First-principles data

## Rh3Pt4 [Immm]
r2SCAN meta-GGA results
electrons per atom (filled shells, Rh 4d): 8.2
band centre from the Fermi level (filled shells, Rh 4d): -2.79 eV
electrons per atom (filled shells, Pt 5d): 8.9
band centre from the Fermi level (filled shells, Pt 5d): -3.73 eV

## Mg2Pd6BAs [P-1]
r2SCAN meta-GGA results
electrons per atom (filled shells, Pd 4d): 9.3
band centre from the Fermi level (filled shells, Pd 4d): -3.33 eV
electrons per atom (filled shells, B 2p): 2.4
band centre from the Fermi level (filled shells, B 2p): -4.94 eV
electrons per atom (filled shells, As 4s): 1.6
band centre from the Fermi level (filled shells, As 4s): -12.22 eV

## YScSn2 [Pmc2_1]
r2SCAN meta-GGA results
electrons per atom (filled shells, Sn 5p): 3.0
band centre from the Fermi level (filled shells, Sn 5p): -2.65 eV

## Y5Ag4Zn [P4/mmm]
r2SCAN meta-GGA results
electrons per atom (filled shells, Y 4d): 2.2
band centre from the Fermi level (filled shells, Y 4d): -1.87 eV
electrons per atom (filled shells, Ag 4d): 9.7
band centre from the Fermi level (filled shells, Ag 4d): -5.25 eV
electrons per atom (filled shells, Zn 3d): 9.9
band centre from the Fermi level (filled shells, Zn 3d): -7.18 eV

## Ag2ZnSbS4 [I-4]
r2SCAN meta-GGA results
electrons per atom (filled shells, Sb 5p): 2.3
electrons per atom (filled shells, S 3p): 4.9
band centre from the Fermi level (filled shells, S 3p): -3.68 eV

## HgAsO3 [P-31m]
r2SCAN meta-GGA results
electrons per atom (filled shells, Hg 5d): 9.9
band centre from the valence band top (filled shells, Hg 5d): -4.71 eV
electrons per atom (filled shells, As 4s): 0.7
band centre from the valence band top (filled shells, As 4s): -10.05 eV
electrons per atom (filled shells, As 4p): 1.2
band centre from the valence band top (filled shells, As 4p): -5.87 eV

## CsTl2AlF6 [R-3m]
r2SCAN meta-GGA results
electrons per atom (filled shells, Al 3p): 0.5
band centre from the valence band top (filled shells, Al 3p): -3.78 eV
electrons per atom (filled shells, F 2p): 5.7
band centre from the valence band top (filled shells, F 2p): -2.41 eV

## La3CuGa3 [C2/m]
r2SCAN meta-GGA results
electrons per atom (filled shells, Ga 4s): 1.1
band centre from the Fermi level (filled shells, Ga 4s): -6.01 eV
electrons per atom (filled shells, Ga 4p): 2.2
band centre from the Fermi level (filled shells, Ga 4p): -1.58 eV

## CrPt6Al [P4/mmm]
r2SCAN meta-GGA results
electrons per atom (filled shells, Cr 3d): 4.9
band centre from the Fermi level (filled shells, Cr 3d): -1.96 eV
electrons per atom (filled shells, Pt 5d): 8.9
band centre from the Fermi level (filled shells, Pt 5d): -3.66 eV
electrons per atom (filled shells, Al 3p): 2.1
band centre from the Fermi level (filled shells, Al 3p): -5.09 eV

## Fe4CoSi [P4/mmm]
r2SCAN meta-GGA results
electrons per atom (filled shells, Fe 3d): 6.8
band centre from the Fermi level (filled shells, Fe 3d): -2.53 eV
electrons per atom (filled shells, Co 3d): 7.8
band centre from the Fermi level (filled shells, Co 3d): -2.59 eV
electrons per atom (filled shells, Si 3p): 3.1
band centre from the Fermi level (filled shells, Si 3p): -4.88 eV

## C12H11N3OS [P-1]
r2SCAN+rVV10 results
electrons per atom (filled shells, N 2p): 3.4
band centre from the valence band top (filled shells, N 2p): -4.83 eV
electrons per atom (filled shells, S 3p): 3.7
band centre from the valence band top (filled shells, S 3p): -3.54 eV

## Ba2Mn2S5 [C2/m]
r2SCAN meta-GGA results
electrons per atom (filled shells, Ba 5p): 6.0
band centre from the valence band top (filled shells, Ba 5p): -12.77 eV
electrons per atom (filled shells, Mn 3d): 5.3
band centre from the valence band top (filled shells, Mn 3d): -3.09 eV
electrons per atom (filled shells, S 3p): 5.1
band centre from the valence band top (filled shells, S 3p): -2.53 eV

## PbFeP2O7 [P21/c]
r2SCAN+U results
electrons per atom (filled shells, P 3p): 1.1
band centre from the valence band top (filled shells, P 3p): -6.88 eV
electrons per atom (filled shells, O 2p): 5.0
band centre from the valence band top (filled shells, O 2p): -4.53 eV

## Li2PbCdO4 [I-42m]
r2SCAN meta-GGA results
electrons per atom (filled shells, Pb 6s): 1.0
band centre from the valence band top (filled shells, Pb 6s): -6.30 eV
electrons per atom (filled shells, Pb 6p): 1.0
band centre from the valence band top (filled shells, Pb 6p): -2.57 eV
electrons per atom (filled shells, Cd 4d): 9.9
band centre from the valence band top (filled shells, Cd 4d): -6.03 eV

## V2Pd5Pt5 [C2/m]
r2SCAN meta-GGA results
electrons per atom (filled shells, V 3d): 3.7
band centre from the Fermi level (filled shells, V 3d): -2.34 eV
electrons per atom (filled shells, Pd 4d): 9.3
band centre from the Fermi level (filled shells, Pd 4d): -3.06 eV
electrons per atom (filled shells, Pt 5d): 8.9
band centre from the Fermi level (filled shells, Pt 5d): -3.56 eV

## Hf3Co2Rh [P4/mmm]
r2SCAN meta-GGA results
electrons per atom (filled shells, Hf 5d): 3.1
band centre from the Fermi level (filled shells, Hf 5d): -2.84 eV
electrons per atom (filled shells, Co 3d): 7.7
band centre from the Fermi level (filled shells, Co 3d): -2.65 eV
electrons per atom (filled shells, Rh 4d): 8.3
band centre from the Fermi level (filled shells, Rh 4d): -3.48 eV

## CsYCoS3 [Cmcm]
r2SCAN+rVV10 results
electrons per atom (filled shells, Cs 5p): 6.0
band centre from the valence band top (filled shells, Cs 5p): -8.03 eV
electrons per atom (filled shells, Y 4d): 1.9
electrons per atom (filled shells, Co 3d): 7.4
band centre from the valence band top (filled shells, Co 3d): -2.45 eV
electrons per atom (filled shells, S 3p): 4.9

## LaAgIn2 [Cmcm]
r2SCAN meta-GGA results
electrons per atom (filled shells, In 5s): 1.1
band centre from the Fermi level (filled shells, In 5s): -5.71 eV
electrons per atom (filled shells, In 5p): 2.3
band centre from the Fermi level (filled shells, In 5p): -2.32 eV

## AgCuIrO4 [Imma]
r2SCAN+U results
electrons per atom (filled shells, O 2p): 4.9
band centre from the Fermi level (filled shells, O 2p): -4.41 eV

## K2Au2PaTe4 [C2/m]
r2SCAN+rVV10 results
electrons per atom (filled shells, K 3p): 6.0
band centre from the valence band top (filled shells, K 3p): -14.59 eV
electrons per atom (filled shells, Au 5d): 9.7
band centre from the valence band top (filled shells, Au 5d): -4.54 eV
electrons per atom (filled shells, Pa 6d): 2.7
electrons per atom (filled shells, Pa 5f): 1.9

## MnSbF4 [I4_1/amd]
r2SCAN+U results
electrons per atom (filled shells, Mn 3d): 5.2
band centre from the valence band top (filled shells, Mn 3d): -3.92 eV
electrons per atom (filled shells, Sb 5s): 1.8
band centre from the valence band top (filled shells, Sb 5s): -8.16 eV
electrons per atom (filled shells, Sb 5p): 1.6
band centre from the valence band top (filled shells, Sb 5p): -4.47 eV

## SrBiRuO6 [P-31c]
r2SCAN meta-GGA results
electrons per atom (filled shells, O 2p): 4.9
band centre from the valence band top (filled shells, O 2p): -2.68 eV

## NH4Y(SO4)2·H2O [P21/c]
r2SCAN meta-GGA results
electrons per atom (filled shells, S 3p): 1.2
band centre from the valence band top (filled shells, S 3p): -5.93 eV
electrons per atom (filled shells, O 2p): 4.9
band centre from the valence band top (filled shells, O 2p): -2.79 eV

## KCaBe2(BO3)2F [P-31c]
r2SCAN meta-GGA results
electrons per atom (filled shells, K 3p): 5.9
band centre from the valence band top (filled shells, K 3p): -10.96 eV
electrons per atom (filled shells, B 2p): 1.1
band centre from the valence band top (filled shells, B 2p): -3.95 eV
electrons per atom (filled shells, O 2p): 5.0
band centre from the valence band top (filled shells, O 2p): -2.28 eV